Relaxed structures from a DFT study of W on Si's site at the Si core of the Lomer edge dislocation in SiC (F-43m)

They can include metastable forms and reference structures, such as a clean host or a free molecule. Learned potentials proposed many of the starting structures, and made any amorphous part.

The defect in the dipole's cell (C280Si279W, net moment 2 μB), relaxed in r2SCAN:
560
Lattice="15.3561 -15.482 -1.5404 15.3562 15.482 1.5401 0 0 12.3218" pbc="T T T"
Si 15.304 -13.826 0.002
C 13.91 -12.655 0
C 16.956 -12.733 0.003
Si 15.742 -9.394 0.001
Si 18.814 -9.418 0.015
Si 12.735 -9.319 0
Si 9.728 -9.208 0
C 14.273 -8.262 0.001
C 17.301 -8.286 0.009
C 20.438 -8.349 0
C 8.188 -8.195 0
C 11.269 -8.207 0
Si 6.65 -5.163 0
Si 9.727 -5.162 0
Si 12.734 -5.07 0
Si 15.729 -4.985 0.001
Si 18.821 -4.946 0
Si 21.968 -4.876 0
Si 25.125 -4.875 0.001
C 8.188 -4.178 0
C 5.178 -4.061 0.001
C 11.196 -4.058 0
C 14.163 -3.904 0
C 17.214 -3.858 0
C 20.34 -3.789 0
C 26.75 -3.789 0
C 23.545 -3.69 0
Si 7.037 -1.047 0.001
Si 9.338 -1.038 0
Si 4.172 -0.682 0.001
Si 12.198 -0.676 0
Si 1.117 -0.591 0
Si 15.25 -0.582 0
Si 18.355 -0.515 0
Si 28.729 -0.518 0
Si 21.55 -0.364 0
Si 25.536 -0.365 0
C 15.061 -14.912 1.542
Si 14.072 -11.566 1.54
Si 17.12 -11.634 1.54
C 18.757 -10.559 1.543
C 15.663 -10.49 1.54
C 12.677 -10.375 1.54
Si 8.188 -7.184 1.54
Si 11.272 -7.187 1.541
Si 14.285 -7.194 1.541
Si 17.319 -7.182 1.546
Si 20.437 -7.199 1.541
Si 23.554 -7.194 1.546
C 6.641 -6.177 1.54
C 9.735 -6.177 1.541
C 12.776 -6.117 1.541
C 15.783 -6.075 1.544
C 18.867 -6.071 1.541
C 21.991 -6.03 1.542
Si 8.189 -3.177 1.541
Si 5.25 -3.02 1.541
Si 11.124 -3.016 1.54
Si 14.04 -2.819 1.541
Si 17.096 -2.757 1.54
Si 20.256 -2.665 1.54
Si 26.832 -2.665 1.541
Si 23.544 -2.535 1.54
C 6.771 -2.054 1.542
C 9.603 -2.048 1.54
C 3.928 -1.762 1.542
C 12.445 -1.757 1.54
C 15.464 -1.669 1.54
C 18.559 -1.61 1.54
C 28.527 -1.613 1.541
C 21.771 -1.479 1.54
C 25.316 -1.48 1.54
Si 10.146 1.438 1.54
Si 13.331 1.598 1.54
Si 16.419 1.662 1.54
Si 19.439 1.758 1.54
Si 27.644 1.756 1.541
Si 22.254 2.085 1.54
Si 24.83 2.084 1.54
C 8.204 2.413 1.54
C 11.603 2.655 1.54
C 14.766 2.757 1.54
C 17.817 2.829 1.54
C 20.701 3.048 1.54
C 26.384 3.047 1.54
C 23.543 3.322 1.54
Si 6.659 5.973 1.547
Si 9.769 5.953 1.542
Si 12.911 6.041 1.54
Si 15.987 6.085 1.54
Si 18.995 6.162 1.54
Si 22.003 6.274 1.54
C 11.31 7.135 1.541
C 14.423 7.179 1.541
C 17.457 7.217 1.54
C 20.462 7.274 1.54
Si 18.997 10.408 1.541
Si 12.913 10.534 1.541
Si 16 10.492 1.541
C 14.516 11.621 1.541
C 17.567 11.574 1.541
Si 6.245 1.409 1.555
Si 3.017 1.566 1.558
C 4.748 2.577 1.632
C 8.212 7.136 1.552
Si 15.312 -13.823 3.081
C 13.916 -12.654 3.081
C 16.968 -12.727 3.081
Si 15.747 -9.396 3.081
Si 18.826 -9.438 3.083
Si 12.738 -9.32 3.08
Si 9.73 -9.208 3.081
C 20.432 -8.35 3.08
C 14.276 -8.264 3.081
C 17.312 -8.301 3.082
C 8.188 -8.196 3.08
C 11.271 -8.208 3.08
Si 6.65 -5.163 3.081
Si 9.727 -5.163 3.081
Si 12.734 -5.07 3.081
Si 15.729 -4.984 3.082
Si 18.821 -4.945 3.081
Si 21.967 -4.875 3.081
Si 25.125 -4.874 3.082
C 8.189 -4.179 3.081
C 5.178 -4.062 3.081
C 11.197 -4.058 3.081
C 14.162 -3.903 3.082
C 17.214 -3.858 3.081
C 20.339 -3.788 3.081
C 26.75 -3.788 3.082
C 23.545 -3.689 3.081
Si 7.04 -1.053 3.087
Si 9.338 -1.04 3.081
Si 4.172 -0.687 3.086
Si 12.198 -0.676 3.081
Si 1.116 -0.594 3.087
Si 15.25 -0.582 3.081
Si 18.355 -0.515 3.08
Si 28.73 -0.518 3.081
Si 21.55 -0.364 3.08
Si 25.536 -0.364 3.081
C 5.899 0.357 3.095
C 10.478 0.378 3.08
C 2.779 0.492 3.094
C 13.577 0.515 3.081
C 16.665 0.576 3.081
C 19.761 0.673 3.081
C 27.324 0.671 3.081
C 22.724 1.069 3.081
C 24.361 1.068 3.081
Si 8.191 3.579 3.08
Si 4.904 3.761 3.107
Si 11.471 3.762 3.08
Si 14.61 3.85 3.08
Si 17.659 3.917 3.08
Si 20.609 4.1 3.081
Si 26.478 4.099 3.08
Si 23.544 4.287 3.08
C 6.598 4.785 3.079
C 9.782 4.787 3.08
C 12.974 4.922 3.08
C 16.068 4.992 3.081
C 19.055 5.107 3.08
C 22.014 5.269 3.081
C 25.074 5.269 3.08
Si 11.301 8.282 3.082
Si 14.408 8.29 3.081
Si 17.445 8.285 3.081
Si 20.459 8.294 3.081
C 12.867 9.409 3.081
C 15.945 9.399 3.081
C 18.954 9.362 3.081
C 9.75 9.456 3.085
Si 14.633 12.721 3.081
Si 17.688 12.657 3.081
C 16.262 13.806 3.082
C 15.066 -14.909 4.621
Si 14.074 -11.565 4.621
Si 17.123 -11.633 4.621
C 18.76 -10.559 4.621
C 15.665 -10.49 4.621
C 12.678 -10.375 4.621
Si 8.189 -7.184 4.621
Si 11.274 -7.188 4.621
Si 14.287 -7.195 4.621
Si 17.324 -7.189 4.621
Si 20.435 -7.2 4.621
Si 23.545 -7.204 4.62
C 6.642 -6.178 4.62
C 9.736 -6.178 4.62
C 12.778 -6.118 4.621
C 15.786 -6.079 4.621
C 18.867 -6.072 4.621
C 21.989 -6.032 4.621
Si 8.19 -3.18 4.622
Si 5.25 -3.023 4.623
Si 11.125 -3.016 4.621
Si 14.039 -2.818 4.621
Si 17.096 -2.756 4.621
Si 20.256 -2.664 4.621
Si 26.833 -2.665 4.621
Si 23.544 -2.534 4.621
C 6.772 -2.059 4.625
C 9.604 -2.05 4.621
C 3.928 -1.766 4.624
C 12.444 -1.756 4.621
C 15.464 -1.669 4.621
C 18.559 -1.61 4.621
C 28.527 -1.613 4.621
C 21.771 -1.478 4.621
C 25.316 -1.479 4.621
Si 6.234 1.43 4.625
Si 10.141 1.436 4.621
Si 3.042 1.59 4.624
Si 13.328 1.598 4.621
Si 16.418 1.662 4.621
Si 19.439 1.758 4.621
Si 27.648 1.757 4.621
Si 22.255 2.086 4.621
Si 24.832 2.085 4.621
C 8.188 2.41 4.621
C 4.778 2.65 4.636
C 11.596 2.656 4.621
C 14.763 2.757 4.621
C 17.816 2.83 4.621
C 20.701 3.048 4.621
C 26.386 3.047 4.621
C 23.544 3.322 4.621
Si 6.623 5.949 4.621
Si 9.755 5.948 4.621
Si 12.904 6.04 4.621
Si 15.984 6.084 4.621
Si 18.994 6.162 4.621
Si 22.003 6.274 4.621
C 8.19 7.115 4.621
C 11.301 7.131 4.621
C 14.418 7.177 4.621
C 17.455 7.217 4.621
C 20.461 7.274 4.621
Si 18.996 10.408 4.621
Si 12.911 10.534 4.622
Si 15.999 10.492 4.621
C 14.516 11.62 4.621
C 17.567 11.573 4.621
Si 15.312 -13.823 6.161
C 13.916 -12.654 6.161
C 16.968 -12.727 6.161
Si 15.747 -9.396 6.161
Si 18.826 -9.438 6.159
Si 12.738 -9.32 6.161
Si 9.73 -9.208 6.161
C 20.432 -8.35 6.161
C 14.276 -8.264 6.161
C 17.312 -8.301 6.16
C 8.188 -8.196 6.161
C 11.271 -8.208 6.161
Si 6.65 -5.165 6.161
Si 9.728 -5.164 6.161
Si 12.735 -5.071 6.161
Si 15.729 -4.984 6.159
Si 18.821 -4.945 6.16
Si 21.967 -4.876 6.16
Si 25.125 -4.875 6.159
C 8.19 -4.182 6.161
C 5.178 -4.065 6.161
C 11.197 -4.059 6.161
C 14.162 -3.903 6.16
C 17.214 -3.858 6.16
C 20.339 -3.788 6.16
C 26.75 -3.789 6.16
C 23.545 -3.69 6.16
Si 7.037 -1.046 6.161
Si 9.337 -1.04 6.161
Si 4.175 -0.684 6.161
Si 12.197 -0.676 6.161
Si 1.121 -0.589 6.161
Si 15.25 -0.582 6.161
Si 18.355 -0.514 6.161
Si 28.732 -0.517 6.161
Si 21.55 -0.363 6.161
Si 25.537 -0.364 6.161
C 5.895 0.37 6.161
C 10.477 0.377 6.161
C 2.795 0.507 6.161
C 13.576 0.516 6.161
C 16.664 0.577 6.161
C 19.761 0.673 6.161
C 27.326 0.672 6.161
C 22.725 1.069 6.161
C 24.362 1.068 6.161
Si 8.188 3.578 6.161
Si 4.907 3.762 6.161
Si 11.468 3.762 6.161
Si 14.609 3.85 6.161
Si 17.658 3.918 6.161
Si 20.609 4.1 6.161
Si 26.479 4.099 6.161
Si 23.544 4.287 6.161
C 6.597 4.785 6.161
C 9.779 4.785 6.161
C 12.972 4.922 6.161
C 16.067 4.992 6.161
C 19.054 5.107 6.161
C 22.014 5.269 6.161
C 25.075 5.269 6.161
Si 11.297 8.28 6.161
Si 14.406 8.289 6.161
Si 17.444 8.284 6.161
Si 20.459 8.294 6.161
C 9.744 9.45 6.161
C 12.864 9.407 6.161
C 15.943 9.398 6.161
C 18.953 9.361 6.161
Si 14.632 12.719 6.163
Si 17.688 12.655 6.163
C 16.261 13.803 6.164
C 15.061 -14.912 7.7
Si 14.072 -11.566 7.702
Si 17.12 -11.634 7.702
C 18.757 -10.559 7.699
C 15.663 -10.49 7.702
C 12.677 -10.375 7.702
Si 8.188 -7.184 7.702
Si 11.273 -7.187 7.701
Si 14.286 -7.194 7.701
Si 17.319 -7.182 7.696
Si 20.437 -7.199 7.7
Si 23.554 -7.194 7.695
C 6.642 -6.178 7.702
C 9.735 -6.178 7.702
C 12.777 -6.117 7.701
C 15.783 -6.075 7.698
C 18.867 -6.071 7.7
C 21.991 -6.03 7.699
Si 8.19 -3.18 7.7
Si 5.25 -3.023 7.7
Si 11.125 -3.016 7.701
Si 14.04 -2.819 7.701
Si 17.096 -2.757 7.701
Si 20.256 -2.665 7.701
Si 26.832 -2.665 7.7
Si 23.545 -2.535 7.701
C 6.772 -2.059 7.697
C 9.604 -2.05 7.701
C 3.928 -1.766 7.699
C 12.445 -1.757 7.701
C 15.464 -1.669 7.701
C 18.559 -1.61 7.701
C 28.527 -1.613 7.7
C 21.771 -1.479 7.701
C 25.316 -1.48 7.701
Si 6.235 1.43 7.698
Si 10.141 1.436 7.701
Si 3.042 1.59 7.698
Si 13.328 1.598 7.701
Si 16.418 1.662 7.701
Si 19.439 1.758 7.701
Si 27.648 1.757 7.701
Si 22.255 2.086 7.701
Si 24.832 2.085 7.701
C 8.188 2.41 7.702
C 4.779 2.65 7.686
C 11.596 2.656 7.701
C 14.763 2.757 7.701
C 17.816 2.83 7.701
C 20.701 3.048 7.701
C 26.386 3.047 7.701
C 23.544 3.322 7.701
Si 6.624 5.949 7.701
Si 9.755 5.948 7.701
Si 12.904 6.04 7.701
Si 15.985 6.084 7.701
Si 18.994 6.162 7.701
Si 22.003 6.274 7.701
C 8.19 7.115 7.7
C 11.301 7.131 7.701
C 14.418 7.177 7.701
C 17.455 7.217 7.701
C 20.461 7.274 7.701
Si 18.996 10.406 7.701
Si 12.911 10.533 7.701
Si 15.999 10.49 7.701
C 14.514 11.618 7.701
C 17.566 11.571 7.701
Si 15.304 -13.827 9.24
C 13.91 -12.655 9.241
C 16.957 -12.733 9.239
Si 15.742 -9.395 9.241
Si 18.814 -9.418 9.227
Si 12.735 -9.32 9.242
Si 9.728 -9.208 9.242
C 14.273 -8.262 9.241
C 17.301 -8.286 9.232
C 20.438 -8.349 9.242
C 8.188 -8.195 9.242
C 11.269 -8.207 9.242
Si 6.65 -5.163 9.242
Si 9.727 -5.163 9.242
Si 12.734 -5.071 9.241
Si 15.729 -4.985 9.241
Si 18.821 -4.946 9.241
Si 21.968 -4.876 9.241
Si 25.125 -4.875 9.24
C 8.189 -4.179 9.242
C 5.178 -4.062 9.242
C 11.197 -4.058 9.242
C 14.163 -3.904 9.241
C 17.214 -3.858 9.241
C 20.34 -3.789 9.241
C 26.751 -3.789 9.241
C 23.545 -3.69 9.241
Si 7.04 -1.054 9.235
Si 9.338 -1.04 9.241
Si 4.172 -0.687 9.237
Si 12.198 -0.676 9.241
Si 1.116 -0.594 9.236
Si 15.25 -0.582 9.241
Si 18.355 -0.515 9.241
Si 28.73 -0.518 9.241
Si 21.55 -0.364 9.241
Si 25.537 -0.365 9.241
C 5.9 0.358 9.228
C 10.479 0.377 9.242
C 2.779 0.492 9.229
C 13.578 0.515 9.241
C 16.665 0.576 9.241
C 19.761 0.673 9.241
C 27.324 0.671 9.241
C 22.724 1.069 9.241
C 24.361 1.067 9.241
Si 8.191 3.579 9.242
Si 4.904 3.76 9.216
Si 11.471 3.762 9.242
Si 14.61 3.85 9.242
Si 17.659 3.917 9.241
Si 20.609 4.1 9.241
Si 26.478 4.099 9.242
Si 23.544 4.287 9.242
C 6.598 4.785 9.243
C 9.782 4.787 9.242
C 12.974 4.922 9.242
C 16.069 4.992 9.242
C 19.055 5.108 9.241
C 22.014 5.269 9.241
C 25.074 5.269 9.242
Si 11.301 8.282 9.24
Si 14.408 8.289 9.241
Si 17.445 8.285 9.242
Si 20.46 8.294 9.242
C 12.867 9.408 9.241
C 15.945 9.399 9.242
C 18.954 9.361 9.242
C 9.75 9.455 9.237
Si 14.633 12.719 9.24
Si 17.688 12.655 9.24
C 16.261 13.803 9.239
C 4.75 2.577 10.691
C 15.061 -14.911 10.782
Si 14.06 -11.566 10.782
Si 17.085 -11.641 10.782
C 15.64 -10.488 10.782
C 18.663 -10.495 10.782
C 12.668 -10.374 10.782
Si 8.188 -7.184 10.782
Si 11.272 -7.187 10.782
Si 14.285 -7.194 10.782
Si 17.321 -7.185 10.782
Si 20.438 -7.2 10.781
Si 23.555 -7.195 10.781
C 6.641 -6.177 10.782
C 9.735 -6.177 10.782
C 12.776 -6.117 10.782
C 15.784 -6.077 10.782
C 18.867 -6.072 10.782
C 21.992 -6.031 10.781
Si 8.189 -3.177 10.782
Si 5.25 -3.02 10.782
Si 11.124 -3.016 10.782
Si 14.04 -2.82 10.782
Si 17.096 -2.757 10.782
Si 20.256 -2.665 10.781
Si 26.832 -2.666 10.781
Si 23.545 -2.535 10.781
C 6.771 -2.054 10.781
C 9.603 -2.048 10.782
C 3.929 -1.762 10.782
C 12.445 -1.757 10.782
C 15.464 -1.669 10.782
C 18.559 -1.611 10.781
C 28.527 -1.613 10.781
C 21.772 -1.479 10.781
C 25.316 -1.48 10.781
Si 6.246 1.409 10.768
Si 10.146 1.438 10.782
Si 3.019 1.566 10.765
Si 13.331 1.598 10.781
Si 16.419 1.662 10.782
Si 19.439 1.758 10.782
Si 27.645 1.756 10.781
Si 22.254 2.085 10.781
Si 24.831 2.084 10.782
C 8.204 2.413 10.783
C 11.603 2.655 10.782
C 14.766 2.757 10.782
C 17.817 2.829 10.782
C 20.701 3.048 10.782
C 26.384 3.047 10.782
C 23.543 3.322 10.782
Si 6.659 5.973 10.775
Si 9.769 5.953 10.78
Si 12.911 6.041 10.782
Si 15.987 6.085 10.782
Si 18.995 6.162 10.782
Si 22.003 6.274 10.782
C 8.212 7.136 10.77
C 11.31 7.134 10.781
C 14.422 7.178 10.782
C 17.457 7.217 10.782
C 20.462 7.274 10.782
Si 18.996 10.408 10.782
Si 12.912 10.534 10.781
Si 16 10.492 10.782
C 14.516 11.62 10.781
C 17.567 11.573 10.782
C 5.897 0.371 12.323
C 10.479 0.378 12.322
C 2.785 0.502 12.322
C 13.578 0.515 12.322
C 16.665 0.576 12.322
C 19.761 0.673 12.322
C 27.323 0.671 12.322
C 22.724 1.069 12.322
C 24.361 1.067 12.322
Si 8.241 3.596 12.322
W 4.943 3.776 12.323
Si 11.489 3.764 12.322
Si 14.616 3.85 12.322
Si 17.661 3.917 12.322
Si 20.61 4.1 12.322
Si 26.473 4.099 12.322
Si 23.542 4.287 12.322
C 9.823 4.791 12.322
C 6.747 4.863 12.322
C 12.987 4.923 12.322
C 16.073 4.992 12.322
C 19.056 5.108 12.322
C 22.013 5.269 12.322
C 25.071 5.269 12.322
Si 11.303 8.282 12.322
Si 14.409 8.29 12.322
Si 17.446 8.285 12.322
Si 20.46 8.294 12.322
C 12.868 9.409 12.322
C 15.946 9.399 12.322
C 18.954 9.363 12.322
C 9.751 9.454 12.322
Si 14.633 12.721 12.322
Si 17.689 12.657 12.322
C 16.262 13.806 12.321
